Simulation summary

At the LAK level, a (100) slab of tetragonal rubidium calcium chloride (RbCaCl₃) in P4/mbm (11.0 Å slab) shows a CBM depth below vacuum of 2.08 eV.
According to r2SCAN+D4, a sheet of In3Ga3Se4Te2 in Cm (1 layer) (remark: doubtful) has a CBM depth below vacuum of 4.00 eV.
According to HSE12s, a monoclinic barium strontium aluminum arsenide Ba₂SrAl₂As₄(010) slab in C2/m (4.2 Å slab) has a CBM depth below vacuum of 1.95 eV.
Measurements on AlAs (F-43m) find an electron affinity of 3.5 eV (300 K). According to GGA-PBEsol, a (110) slab of aluminum arsenide (AlAs) (10.0 Å slab) has a CBM depth below vacuum of 4.66 eV.
At the r²SCAN level, the (100) surface of Tl2MnSiSe4 in I-42m (7.9 Å film) (remark: not the ground state) shows a CBM depth below vacuum of 4.86 eV.
According to HSE12, a monoclinic Fr₅Br₂I₃(110) slab in C2/m (5.1 Å slab) has a CBM depth below vacuum of 1.73 eV.
According to r2SCAN+rVV10, a 2D form of CaPb₂O₂Cl₂ has a CBM depth below vacuum of 2.82 eV.
According to SG4, the (010) surface of MgZn3S4 in Cm (7.7 Å film) has a CBM depth below vacuum of 3.31 eV.
According to LDA, an orthorhombic gold tin indium selenide AuSnInSe₃(010) slab in Cmcm (13.9 Å slab) has a CBM depth below vacuum of 4.06 eV.
According to TASK, the (101) surface of SrAl2Te4 in P4/nbm (7.7 Å film) has a CBM depth below vacuum of 2.72 eV.
At the r²SCAN level, a (010) film of PbO2 (about 15 Å thick) shows a CBM depth below vacuum of 7.21 eV.
According to GGA-PBEsol, a hexagonal FrPbCO₃F(112̄0) slab in P6̄m2 (5.4 Å slab) has a CBM depth below vacuum of 1.80 eV.
At the GGA-PBEsol level, a monoclinic TlHfS₂Cl(010) slab in P2₁/m (12.8 Å slab) shows a CBM depth below vacuum of 4.53 eV.
According to HSE12s, a monoclinic CuSnSbSe₃(010) slab in P2₁/m (6.0 Å slab) has a CBM depth below vacuum of 4.15 eV.
At the r²SCAN level, a tetragonal Al₄PAs₂Sb(100) slab in I4̄2m (11.5 Å slab) shows a CBM depth below vacuum of 4.60 eV.
At the HISS level, the (010) surface of CdHg4SeTe4 in Imm2 (4.6 Å film) shows a CBM depth below vacuum of 3.80 eV.
According to HLE16, a (001) slab of orthorhombic iron dititanate (FeTi₂O₅) in Cmcm (5.0 Å slab) has a CBM depth below vacuum of 5.44 eV.
According to HSE12, a (101) slab of tetragonal magnesium indium selenide (MgIn₂Se₄) in I4̄2m (10.3 Å slab) has a CBM depth below vacuum of 4.37 eV.
At the r²SCAN level, the (100) surface of Ruddlesden-Popper Ba2ZrO4 in I4/mmm (6.3 Å film) shows a CBM depth below vacuum of 0.96 eV.
At the HSE06 level, an orthorhombic gadolinium zirconium oxide Gd₂ZrO₅(001) slab in Cmcm (5.4 Å slab) shows a CBM depth below vacuum of 1.18 eV.
According to r²SCAN, a monoclinic Mg₃Zn₃S₅Se(010) slab in Cm (5.9 Å slab) has a CBM depth below vacuum of 2.98 eV.
According to HSEsol, a monoclinic tin tantalum niobium oxide SnTaNbO₆(010) slab in Cm (7.7 Å slab) has a CBM depth below vacuum of 3.17 eV.
According to GGA-PBEsol, a cubic RaPo(001) slab in Fm3̄m (14.6 Å slab) has a CBM depth below vacuum of 2.60 eV.
According to TASK, a 2D form of monoclinic W₂Se₃Te in P2/m (N = 2 layers) has a CBM depth below vacuum of 3.06 eV.